First-principles data

## hexagonal IrPd in P-6m2, no. 187
GGA-PBEsol results
density of states within about 0.2 eV of the Fermi energy: 1.673 states/eV per atom
average v$_F$: 2.919 10⁵ m/s
VRH shear modulus G: 87.71 GPa
E$_{VRH}$: 239.2 GPa
elastic stiffness c11: 454.6 GPa
elastic stiffness c12: 227.9 GPa

## tetragonal Pt$_3$AuZn$_4$ in P4/mmm, no. 123
r²SCAN+SOC results
density of states within about 0.2 eV of the Fermi energy: 0.245 states/eV per atom

## tetragonal CoNiSn$_4$ in P4/mmm, no. 123
GGA-PBEsol results
density of states within about 0.2 eV of the Fermi energy: 0.398 states/eV per atom
VRH shear modulus G: 46.02 GPa
E$_{VRH}$: 120.0 GPa
elastic stiffness c11: 159.2 GPa
elastic stiffness c12: 80.31 GPa
elastic stiffness c13: 65.16 GPa

## tetragonal ordered Al$_{0.5}$Ga$_{0.5}$Pt in I4/mmm, no. 139
mBEEF results
density of states within about 0.2 eV of the Fermi energy: 0.352 states/eV per atom
average v$_F$: 9.555 10⁵ m/s

## cubic CaLaAuGa in F-43m, no. 216
r²SCAN results
density of states within about 0.2 eV of the Fermi energy: 0.591 states/eV per atom
average v$_F$: 5.185 10⁵ m/s

## BaZn2SiGe in Imm2, on the lattice of BaZn2AlGe
HSE results
density of states within about 0.2 eV of the Fermi energy: 0.155 states/eV per atom

## tetragonal Ti$_4$NiPd in P4/mmm, no. 123
PBEsol+SOC results
density of states within about 0.2 eV of the Fermi energy: 0.744 states/eV per atom

## Ti2CrMn2Fe in C2/m
rVV10 results
remark: doubtful
density of states within about 0.2 eV of the Fermi energy: 0.964 states/eV per atom
spin polarization around the Fermi energy: 10.71 %
largest on-site spin moment: 1.329 μ_B

## monoclinic ScMo$_5$ in C2/m, no. 12, +0.75% biaxial strain in the (001) plane
r²SCAN+SOC results
density of states within about 0.2 eV of the Fermi energy: 0.658 states/eV per atom
energy relative to the unstrained structure: 2.226 meV atom⁻¹
mean in-plane stress σ$_∥$ (positive = tensile): 2.881 GPa

## tetragonal Hf$_3$CO$_2$ in I4/mmm, no. 139, on the lattice of Hf3CN2
HSE results
density of states within about 0.2 eV of the Fermi energy: 0.301 states/eV per atom

## Ni2WCu in P4/mmm
GGA-PBEsol results
density of states within about 0.2 eV of the Fermi energy: 0.554 states/eV per atom
average v$_F$: 4.219 10⁵ m/s
VRH shear modulus G: 94.49 GPa
E$_{VRH}$: 249.2 GPa
elastic stiffness c11: 382.9 GPa
elastic stiffness c12: 141.2 GPa

## α-Ta2C in P-3m1, +1.6% biaxial strain in the (11-20) plane, other dimensions held
HSE results
density of states within about 0.2 eV of the Fermi energy: 0.209 states/eV per atom
energy relative to the unstrained structure: 13.44 meV atom⁻¹
mean in-plane stress σ$_∥$ (positive = tensile): 9.640 GPa